First-principles data

DFT (r2SCAN) run on W [Im-3m], La substituting for W at the (112) coherent twin boundary (remark: not checked against measurements) finished: ΔE_seg (site adjacent to the fault plane, nearest position, negative = segregation favored) = -0.269 eV, ΔE_seg (most favorable site near the fault, negative = segregation favored) = -0.824 eV
rev-vdW-DF2 run on NH₂CH₂CH₂NH₂ on the Al/Ni-terminated (110) surface of NiAl (remark: this method missed its lab check) finished: adsorption energy E_ads (negative = bound) = -1.54 eV, ΔE_f (vs. NH₃(g), CH₄(g), H₂(g)) = 0.88 eV
RPBE run on Mg impurity at the coincidence interface of (111)-oriented Cu and (0001)-oriented Ru, one solute atom per 0.72 nm², matched at 13:12 surface cells, rotated by 16.1°, Ru strained by -2.7% and -2.7% (remark: not checked against measurements; an idealized interface, with no sites tried inside the Ru) finished: impurity segregation energy from substitutional solution in bulk copper, energetically most favourable site (negative if bound) = -0.22 eV
LDA + Landauer transport run on CsCl-type NiAl(110) / about 10 Å of melt-quenched Ti3SiN4 / CsCl-type NiAl(110) junction, the lowest in energy of 3 small samples, listed from the bottom up, close-packed rows parallel (remark: the same calculation in r2SCAN missed its lab check on sharp joins of pure metals; a learned potential made the glass; its magnetic state is unsure) finished: specific resistance = 4.88 fΩ m², average electron reflection coefficient = 83.7 %, Landauer conductance per unit cross-sectional area = 0.1716 ×10¹⁵ S/m²
r2SCAN+rVV10 run on Ge-alloyed polar Pca2₁ ZrO₂ with Ge on 6.25% of cation sites, (001) film at -3% biaxial strain, one quasi-random Zr30Ge2O64 cell, uniform polarization reversal with the polar and spacer layers swapping roles finished: average displacement of the anions with respect to the cations = 0.547 angstrom, mean effective charge of an anion over its switching displacement = -2.04 e
hybrid DFT (HSE06) run on bixbyite In₂O₃, N replacing O adjacent to F replacing O (N_O–F_O), charge +1, spin 1/2, about C1 symmetry, nucleus: In with 5 O at 2.13 to 2.26 Å and 1 N at 2.20 Å, 2.2 Å from the atom with the most spin finished: indium-115 quadrupole coupling constant eQV_zz/h = -86.9 MHz, EFG asymmetry parameter η = 0.46, net spin within the atom's Voronoi cell = -0.006 electrons, PAW-sphere s spin population of the atom = -0.006 electrons, PAW-sphere p spin population of the atom = -0.006 electrons, atomic d spin population ρ_d (PAW sphere) = 0.001 electrons
r2SCAN+rVV10 run on bare Ru(0001), band of the rock of NH2 bonded to N and Ru (mixed with the twist of NH2 bonded to N and Ru; one mode per cell) at the reacting site after the step N2H4 → NHNH2* + H* (N2H4 dissociates at a bond to H), 1.0 nm² cell (remark: not checked against measurements; the product may have lower forms) finished: IR band intensity per simulation cell (electric field along the surface normal) = 0.0 km/mol
r2SCAN+rVV10 run on slab model of the orthorhombic Pca21 HfO₂ (011) surface (free-standing, 6 cation layers), polar axis c, 1×2 cell, with 1 × (O²⁻ added on the positive face and O²⁻ taken off on the negative face) per 74 Å² cell (remark: not checked against measurements) finished: film-center polar displacement along the bulk polar direction divided by the bulk polar displacement = 127 %, magnitude of the in-plane cation off-centering relative to the anions at the slab center = 0.282 angstrom, cation off-centering with respect to the anion sublattice in the middle of the film, toward the positive face = 0.232 angstrom
DD-PBE0 on r2SCAN geometries run on interstitial Sc in amorphous Al₂O₃, mean over cells' lowest sites (remark: not checked against measurements; a learned potential made the glass; charge or spin leaves the guest in some cells) finished: E(3+/+) - E_VBM = 5.24 eV
r2SCAN+rVV10 run on wurtzite Al₀.₇₅Sc₀.₂₅N with 8.33% Mg and 8.33% Zr on the cation sublattice, stress-free, one quasi-random Al28Sc12Zr4Mg4N48 cell finished: effective coordination number of aluminum = 3.9, d_mean(Al), bond length = 1.906 angstrom, effective coordination number of zirconium = 4.0, d_mean(Zr), bond length = 2.060 angstrom, effective coordination number of scandium = 4.0, d_mean(Sc), bond length = 2.085 angstrom
PBEsol on rescaled r2SCAN geometries run on Mo [Im-3m], Br bound to a monovacancy, vacancies in equilibrium, under 1 bar each of HBr and H2, if no compound forms (remark: not checked against measurements) finished: log₁₀ c_eq (dissolved Br atoms per host atom, T = 100 °C) = -47.8, log₁₀ c_eq (dissolved Br atoms per host atom, T = 400 °C) = -28.4, log₁₀ c_eq (dissolved Br atoms per host atom, T = 800 °C) = -19.3
a collision-limit estimate on ωB97M(2)//PBE0-D3(BJ) run on gas-phase reaction NHBr2 → NHBr + Br (remark: not checked against measurements) finished: log10 of an upper bound on the high-pressure rate constant in s⁻¹ at 200 °C = -1.6, log10 of an upper bound on the high-pressure rate constant in s⁻¹ at 300 °C = 1.6, log10 of an upper bound on the high-pressure rate constant in s⁻¹ at 400 °C = 3.8
r2SCAN+rVV10 run on perovskite-type SrSnO₃, stress-free, space group Pnma (remark: not checked against measurements) finished: average bond length at the Sr sites = 2.672 angstrom, Sr effective coordination number = 8.4, average bond length at the Sn sites = 2.057 angstrom, Sn effective coordination number = 6
ωB97M-V//ωB97X-D3(BJ) run on gaseous SiHBr3, name: tribromosilane finished: vertical ionisation energy (VIE) = 10.79 eV, adiabatic IE = 10.31 eV
PBE0-D3(BJ)//ωB97X-D3(BJ) run on the gas-phase dissociative ionization e⁻ + PtMe(cod) → PtMe + cod⁺ + 2 e⁻, cod: 1,5-cyclooctadiene (remark: not checked against measurements) finished: thermodynamic energy threshold E_thr at 0 K = 10.60 eV
r2SCAN+rVV10 run on Gd_Hf at the 180° domain wall on (100) in polar orthorhombic Hf₀.₅Zr₀.₅O₂ (space group Pca2_1), with the tetragonal pattern kept and the polar layers in register, cations ordered in planes that alternate along c, charge -1, defect at (0, 0, 0) of the non-polar parent's cell, one defect per 51 Å² of wall (remark: not checked against measurements; the two domains differ here, though by symmetry they shouldn't; uncorrected for its images' field, which can attract the wall) finished: abs(ΔE) between the two domains = 0.033 eV
PBE0-D3(BJ)//ωB97X-D3(BJ) run on gaseous RuF2(OH)⁻, quintet, anion of: difluoro(hydroxo)ruthenium (remark: a ground state's spin is unsure) finished: E_el(S = 1) − E_el(S = 2) = 0.02 eV
DFT (r2SCAN) run on ordered Hf₀.₅Zr₀.₅O₂ [P-1], N replacing O (N_O), an ordered alloy, on the 2i site with 1 Hf + 2 Zr + 1 O neighbours at a mean 2.20 Å finished: N local moment for q = +2 (PAW sphere) = 0.54 μ_B, N local moment for q = 0 (PAW sphere) = 0.53 μ_B
ωB97X-D3(BJ) run on exit-channel complex of the gas-phase MoBr₄ + Si₂H₆ → Mo(SiH₃)Br₃ + SiH₃Br silylation, triplet finished: Si–Br separation for the bond created by the reaction = 2.24 angstrom, Mayer bond index of the Si-Br bond that the reaction creates = 1.01
hybrid DFT (HSE06) run on interstitial H near the Si(111)/Si₃N₄ interface, 3.3 Å into the amorphous Si3N4 from interface 1, bonded to 1 N at charge +1, bonded to 1 Si at charge -1 (remark: one site in one model) finished: total spin magnetisation in charge state -1 = 0.00 μ_B, shortest bond distance from the H atom, to a neighbouring Si, charge state -1 = 1.471 angstrom, intrinsic atomic orbital charge, H atom, q = -1 = -0.21 e
rev-vdW-DF2 run on CH2CCHC adsorbed on Ni(111) (remark: this method missed its lab check) finished: formation energy w.r.t. CH₄(g) + H₂(g) = 4.58 eV
hybrid DFT (HSE06) run on oxygen-vacancy–nitrogen complex near the interface of an amorphous HfO₂ film on amorphous InGa₃Zn₂O₈, 0.7 Å into the amorphous InGa3Zn2O8 from interface 1 (remark: one site in one model) finished: total spin magnetisation in charge state +3 = 0.00 μ_B, shortest bond distance from the N atom, to a neighbouring O, charge state +3 = 1.416 angstrom, intrinsic atomic orbital charge, N atom, q = +3 = -0.23 e
CCSD(T)//ωB97X-D3(BJ) run on gas-phase electron–BBr₂ collision process yielding the BBr⁺ fragment ion, a neutral Br atom and 2 free electrons (remark: not checked against measurements) finished: thermodynamic energy threshold E_thr at 0 K = 12.34 eV
transition-state theory on r2SCAN+rVV10 run on a-SiO₂ (4.1 OH/nm²), tetraisopropoxohafnium adsorbed on a full inhibitor layer of bis(dimethylamino)dimethylsilane (bound by SiMe2(NMe2)2 + H* → SiC4H12N* + C2H7N; 2.1 per nm²), less one molecule per cell,, 1.45 nm² cell (remark: not checked against measurements; crowded by its periodic images; one patch of a glass that a learned potential made; the reference layer relaxed to a lower form; the slab has a lower form; with estimated vibrations) finished: E_a(molecular desorption, 250 °C) in the Arrhenius rate law = 1.02 eV, log10 of the prefactor of molecular desorption in s⁻¹ at 250 °C = 19.9, base-10 logarithm of the rate constant for desorption of the intact molecule in s⁻¹ at 150 °C = 7.7, base-10 logarithm of the rate constant for desorption of the intact molecule in s⁻¹ at 250 °C = 10.1, base-10 logarithm of the rate constant for desorption of the intact molecule in s⁻¹ at 350 °C = 11.6
HSE06//r2SCAN+rVV10 run on β-Si₃N₄(0001) precovered with 6.0 F/nm² and 6.0 NH/nm², with 1.3 N/nm² each then replaced by 3 F, removal of one surface atom as SiF4(g), 1.50 nm² cell (remark: not checked against measurements; a rebuilt layer, which a real surface needn't reach; an upper bound) finished: lowest-energy removal cost among the sites examined, any ligands taken off the surface = 3.32 eV
rev-vdW-DF2 run on PO_ads on rhodium (111) finished: minimum adsorbate–surface P–Rh distance = 2.25 angstrom, O–P bond distance in the adsorbate = 1.48 angstrom
DFT (PBEsol) run on zinc-blende Si₀.₅Ge₀.₅, Sb interstitial (Sbᵢ), an ordered alloy, in the lowest form on its migration path (remark: a rival form or path lies close; not checked against measurements) finished: minimum principal component of the elastic dipole tensor, charge state -1, Fermi level at the valence band maximum (positive for expansion) = 4.6 eV, intermediate principal value of the elastic dipole tensor (positive = expansive) for charge state -1, Fermi level at the VBM = 5.2 eV, elastic dipole tensor, max. principal value (q = -1, E_F at VBM, > 0 for expansion) = 26.5 eV
DFT (PBEsol) run on Pca2₁ ZrO₂ with Ga on 3.12% and Ta on 3.12% of the cation sites, stress-free, one quasi-random Zr30GaTaO64 cell, uniform polarization reversal with the polar and spacer layers swapping roles (remark: not checked against measurements; another path to the same state is lower) finished: ferroelectric switching energy barrier = 85.5 meV per formula unit
LAK on r2SCAN geometries run on low-density a-InGaZnO₄ (ρ = 5.24 g/cm³), In atom (bonded to 5 O; 3.68 Å from the defect) at an O vacancy (charge +2; the missing O was bonded to 1 Ga and 3 Zn; nearest metals Zn at 1.8 Å, Ga at 2.0 Å, Zn at 2.8 Å, Zn at 2.8 Å and In at 3.5 Å) (remark: such values missed their lab check, which had only other elements; a learned potential made the glass; includes a lasting rearrangement of the glass; the sign means little, as η is near 1) finished: indium-115 quadrupolar coupling C_Q = -130 MHz
r2SCAN + harmonic transition-state theory run on an O vacancy near the interface of Al2O3 on As-terminated In0.5Ga0.5As(001), 1.8 Å into the amorphous Al2O3 from interface 1, the upper As-terminated (001) face of In0.5Ga0.5As against Al2O3, total charge +1, reaction: H in the O vacancy → the vacancy + H on a nearby anion (remark: one path at one site in one model; an end point may not be fully relaxed; more than one step, with one saddle converged; only H's modes are counted; no tunnelling; not checked against measurements) finished: forward H/D kinetic isotope effect at 125 °C = 2.7, forward H/D kinetic isotope effect at 400 °C = 1.9
RPBE//rev-vdW-DF2 run on Pt(CH₃)₂(CO)₂* → Pt(CH₃)(CO)₂* + CH₃* reaction on silicon-terminated PtSi(011) (axes b < a < c) (remark: it probably has a faster way to split) finished: reaction barrier measured from the adsorbed reactant = 0.44 eV, apparent activation energy relative to the gas-phase reactant = 0.24 eV
transition-state theory on optB88-vdW//r2SCAN+rVV10 run on clean Cu(111) surface, reaction MoO2Cl2 → MoO2Cl* + Cl* at a full inhibitor layer of acetylacetone (enol) (bound by Hacac → C5H7O2* + ½ H2; 2.7 per nm²), less one molecule per cell,, 1.48 nm² cell, gas at 10 Pa (remark: not checked against measurements; from a constrained structure, not a true saddle; the inhibitors move aside, over an unknown barrier; the product can fall back, so it assumes a further step that takes 1 s; with estimated vibrations) finished: log10 of the net rate per site in s⁻¹ at 250 °C, ignoring competing reactions = 3.3, log10 of the net rate per site in s⁻¹ at 400 °C, ignoring competing reactions = 0.3, log10 of the net rate per site in s⁻¹ at 550 °C, ignoring competing reactions = -2.1